MgZn3Se4 (#215), Cr interstitial defect, ordered phase of the alloy | r²SCAN (remark: a lower state may be missing) | number of unpaired electrons (q = +2) 4 | number of unpaired electrons (q = +1) 5 | μ_Cr in the PAW sphere at defect charge state q = +2 3.41 Bohr magnetons | μ_Cr in the PAW sphere at defect charge state q = +1 3.70 Bohr magnetons
Si, substitutional Zn | r²SCAN (remark: the spin is unsure) | number of unpaired electrons (q = -1) 1 | number of unpaired electrons (q = -2) 0.0 | μ_Zn in the PAW sphere at defect charge state q = 0 0.17 Bohr magnetons | μ_Zn in the PAW sphere at defect charge state q = -1 0.08 Bohr magnetons
zinc-blende ZnS (#216), Nb atom occupying a Zn lattice site | r²SCAN (remark: the spin is unsure) | number of unpaired electrons (q = +3) 0.0 | number of unpaired electrons (q = +2) 1 | number of unpaired electrons (q = +1) 2 | number of unpaired electrons (q = 0) 3 | μ_Nb in the PAW sphere at defect charge state q = +2 0.73 Bohr magnetons | μ_Nb in the PAW sphere at defect charge state q = +1 1.39 Bohr magnetons
Al2SbAs (P-4m2), P on Al's site, an ordered alloy | r²SCAN+rVV10 | number of unpaired electrons (q = +2) 0.0 | number of unpaired electrons (q = +1) 1 | number of unpaired electrons (q = 0) 0.0 | μ_P in the PAW sphere at defect charge state q = +1 0.09 Bohr magnetons
luzonite Ga3AlAs4 (#215), Ru atom occupying an Al lattice site, ordered phase of the alloy | r²SCAN (remark: the spin is unsure) | number of unpaired electrons (q = +1) 0.0 | number of unpaired electrons (q = 0) 1 | number of unpaired electrons (q = -2) 3 | μ_Ru in the PAW sphere at defect charge state q = 0 0.54 Bohr magnetons | μ_Ru in the PAW sphere at defect charge state q = -2 1.68 Bohr magnetons
corundum (Al2O3), Ti interstitial defect | r²SCAN (remark: the spin is unsure; a lower state may be missing) | number of unpaired electrons (q = -2) 2 | μ_Ti in the PAW sphere at defect charge state q = -2 1.32 Bohr magnetons
CdTe, Ir atom occupying a Cd lattice site | r²SCAN+rVV10 (remark: the spin is unsure) | number of unpaired electrons (q = +2) 1 | number of unpaired electrons (q = 0) 3 | number of unpaired electrons (q = -1) 2 | μ_Ir in the PAW sphere at defect charge state q = +2 0.47 Bohr magnetons | μ_Ir in the PAW sphere at defect charge state q = 0 1.58 Bohr magnetons | μ_Ir in the PAW sphere at defect charge state q = -1 1.15 Bohr magnetons
rhombohedral YOF (#166), Fe atom occupying an Y lattice site | r²SCAN | number of unpaired electrons (q = -3) 2 | μ_Fe in the PAW sphere at defect charge state q = +3 1.44 Bohr magnetons | μ_Fe in the PAW sphere at defect charge state q = +2 2.34 Bohr magnetons | μ_Fe in the PAW sphere at defect charge state q = +1 3.28 Bohr magnetons | μ_Fe in the PAW sphere at defect charge state q = 0 4.03 Bohr magnetons | μ_Fe in the PAW sphere at defect charge state q = -1 3.59 Bohr magnetons
orthorhombic Sb2Se3 (#62), Ta atom occupying a Sb lattice site, at the 4c position, 5 × Se at ⟨d⟩ = 2.84 Å | r²SCAN+rVV10 (remark: the spin is unsure) | number of unpaired electrons (q = +2) 0.0 | number of unpaired electrons (q = +1) 1 | number of unpaired electrons (q = 0) 0.0 | number of unpaired electrons (q = -2) 0.0
InAl3As4 (#215), H atom occupying an As lattice site, ordered phase of the alloy | r²SCAN | number of unpaired electrons (q = +2) 0.0 | number of unpaired electrons (q = 0) 0.0 | number of unpaired electrons (q = -1) 1 | number of unpaired electrons (q = -2) 0.0 | μ_H in the PAW sphere at defect charge state q = -1 0.00 Bohr magnetons
Al8SbAs7 (#216), Si interstitial defect, ordered phase of the alloy | r²SCAN (remark: the spin is unsure; a lower state may be missing) | number of unpaired electrons (q = +2) 0.0 | number of unpaired electrons (q = +1) 1 | number of unpaired electrons (q = 0) 0.0 | μ_Si in the PAW sphere at defect charge state q = +1 0.14 Bohr magnetons
Al7BN8 (#8), Ti interstitial defect, ordered phase of the alloy | r²SCAN (remark: the spin is unsure; a lower state may be missing) | number of unpaired electrons (q = +4) 0.0 | number of unpaired electrons (q = 0) 2 | number of unpaired electrons (q = -1) 1 | number of unpaired electrons (q = -2) 0.0 | μ_Ti in the PAW sphere at defect charge state q = 0 0.69 Bohr magnetons | μ_Ti in the PAW sphere at defect charge state q = -1 0.25 Bohr magnetons
Zn4SeS3 (#215), Au atom occupying a Zn lattice site, ordered phase of the alloy | r²SCAN (remark: the spin is unsure) | number of unpaired electrons (q = 0) 1 | number of unpaired electrons (q = -1) 0.0
B-Nb2O5 (C2/c), interstitial Ag | r²SCAN (remark: the spin is unsure; a lower state may be missing) | number of unpaired electrons (q = +5) 0.0 | number of unpaired electrons (q = +4) 1 | number of unpaired electrons (q = +2) 1 | number of unpaired electrons (q = +1) 0.0 | μ_Ag in the PAW sphere at defect charge state q = +4 0.28 Bohr magnetons | μ_Ag in the PAW sphere at defect charge state q = +2 0.42 Bohr magnetons
HfZrO4 (#65), Cd atom occupying a Zr lattice site | r²SCAN | number of unpaired electrons (q = +1) 1 | number of unpaired electrons (q = 0) 0.0 | number of unpaired electrons (q = -1) 1 | number of unpaired electrons (q = -2) 0.0
wurtzite InN (P63mc), Pd on In's site | r²SCAN (remark: the spin is unsure) | number of unpaired electrons (q = +1) 2 | number of unpaired electrons (q = 0) 3 | μ_Pd in the PAW sphere at defect charge state q = +1 0.85 Bohr magnetons | μ_Pd in the PAW sphere at defect charge state q = 0 1.34 Bohr magnetons
monoclinic HfO2 (#14), Re atom occupying a Hf lattice site | r²SCAN (remark: the spin is unsure) | number of unpaired electrons (q = -4) 1
Ga3AlP4 (P-43m), interstitial Cr, an ordered alloy | r²SCAN (remark: a lower state may be missing) | number of unpaired electrons (q = +2) 4 | number of unpaired electrons (q = +1) 5 | number of unpaired electrons (q = 0) 4 | μ_Cr in the PAW sphere at defect charge state q = +2 3.09 Bohr magnetons | μ_Cr in the PAW sphere at defect charge state q = +1 3.43 Bohr magnetons | μ_Cr in the PAW sphere at defect charge state q = 0 3.25 Bohr magnetons